First-principles data

[derived from the RPA on the volume (on r2SCAN's orbitals)] hexagonal SrCuBi (P6_3/mmc, no. 194): density (RPA) = 7.35 g/cm³
[derived from the RPA on the volume (on r2SCAN's orbitals)] tetragonal CsLiCdTe2 (I-4m2, no. 119): density (RPA) = 5.083 g/cm³
[derived from the RPA on the volume (on r2SCAN's orbitals)] trigonal YCuI (P-3m1, no. 164): density (RPA) = 5.629 g/cm³
[derived from the RPA on the volume (on r2SCAN's orbitals)] B2 ScPt (Pm-3m): density (RPA) = 11.29 g/cm³
[derived from the RPA on the volume (on r2SCAN's orbitals)] norbergite (Mg3SiO4F2): density (RPA) = 3.199 g/cm³ [observed: density = 3.15 g/cm³ (norbergite)]
[derived from the RPA on the volume (on r2SCAN's orbitals)] orthorhombic Hf2AlSi (Amm2, no. 38): density (RPA) = 9.553 g/cm³
[derived from the RPA on the volume (on r2SCAN's orbitals)] Ruddlesden-Popper Ba2SnO4 (I4/mmm): density (RPA) = 6.65 g/cm³ [observed: Ba2SnO4 (I4/mmm): density = 6.4 g/cm³ (nanostructure, experimental, nanocrystalline powder, hydrostatic in toluene)]
[derived from the RPA on the volume (on r2SCAN's orbitals)] orthorhombic BaCoSi2 (Pmmn, no. 59): density (RPA) = 5.16 g/cm³
[derived from the RPA on the volume (on r2SCAN's orbitals)] rhombohedral KZrS2 (R-3m, no. 166): density (RPA) = 3.65 g/cm³
[derived from the RPA on the volume (on r2SCAN's orbitals)] alpha-Ga4GeO8: density (RPA) = 5.659 g/cm³
[derived from the RPA on the volume (on r2SCAN's orbitals)] triclinic RbH3P2O6 (P-1, no. 2): density (RPA) = 2.614 g/cm³
[derived from the RPA on the volume (on r2SCAN's orbitals)] monoclinic SiPN3 (P2_1, no. 4): density (RPA) = 3.005 g/cm³
[derived from the RPA on the volume (on r2SCAN's orbitals)] orthorhombic Cs2ZrSe3 (Cmcm, no. 63): density (RPA) = 4.47 g/cm³
[derived from the RPA on the volume (on r2SCAN's orbitals)] B20 CoSi (P2_13, no. 198): density (RPA) = 6.58 g/cm³ [observed: density = 6.65 g/cm³ (cubic)]
[derived from the RPA on the volume (on r2SCAN's orbitals)] hexagonal HfCuGa (P6_3/mmc, no. 194): density (RPA) = 10.87 g/cm³
[derived from the RPA on the volume (on r2SCAN's orbitals)] TlSe-type TlInS2: density (RPA) = 6.30 g/cm³
[derived from the RPA on the volume (on r2SCAN's orbitals)] tetragonal LaThH4 (P4/mmm, no. 123): density (RPA) = 7.40 g/cm³
[derived from the RPA on the volume (on r2SCAN's orbitals)] orthorhombic Mg2PN3 (Cmc2_1, no. 36): density (RPA) = 3.118 g/cm³
[derived from the RPA on the volume (on r2SCAN's orbitals)] monoclinic Hf3CuSi3 (C2/m, no. 12): density (RPA) = 10.09 g/cm³
[derived from the RPA on the volume (on r2SCAN's orbitals)] HfCuGe (I4/mmm): density (RPA) = 11.04 g/cm³
[derived from the RPA on the volume (on r2SCAN's orbitals)] triclinic AlAsO4·H2O (P-1, no. 2): density (RPA) = 3.696 g/cm³
[derived from the RPA on the volume (on r2SCAN's orbitals)] 2H-CuScO2: density (RPA) = 4.544 g/cm³
[derived from the RPA on the volume (on r2SCAN's orbitals)] rhombohedral ZrTaC2 (R-3m, no. 166): density (RPA) = 10.37 g/cm³
[derived from the RPA on the volume (on r2SCAN's orbitals)] cubic AlN (F-43m, no. 216): density (RPA) = 3.213 g/cm³ [observed: AlN (wurtzite, P63mc): density = 3230 kg/m³ (300 K)]